Simulation summary

HSEsol predicts that SnP3 (space group Pmm2) has a calculated E_g of 0.00 eV.
SevenNet-0 (machine-learned potential) predicts that ordered Al0.75Ga0.25P0.25As0.25Sb0.5 (space group Amm2, no. 38) has a polycrystalline P-wave velocity of 4.528 km/s, a S-wave velocity of the polycrystalline material of 2.263 km/s and a Debye temperature from elastic wave velocities of 255.9 K.